DFT results

At the r²SCAN+rVV10 level, As2In2Na (C2/m) shows a total magnetic moment per atom of 0.00 μB per atom.

According to DFT-HSE06, GePY2 (C2/m) has a total magnetic moment per atom of 0.00 μB per atom.

At the r²SCAN+U level, CuF6K2Li (Fm-3m) shows a total magnetic moment per atom of 0.00 μB per atom.

At the DFT-HSE06 level, MgO3Sn (Pnma) shows a total magnetic moment per atom of 0.00 μB per atom.

At the r²SCANh level, CdLi2O4Ti (P2/c) shows a total magnetic moment per atom of 0.00 μB per atom.

At the DFT-r2SCAN level, HfN2Th (R-3m) shows a total magnetic moment per atom of 0.00 μB per atom.

At the DFT-r2SCAN level, AlCoFe4 (P4/mmm) shows a total magnetic moment per atom of 2.01 μB per atom.

According to DFT-r2SCAN, ordered Hf0.75Zr0.25 (P6_3/mmc) has a total magnetic moment per atom of 0.00 μB per atom.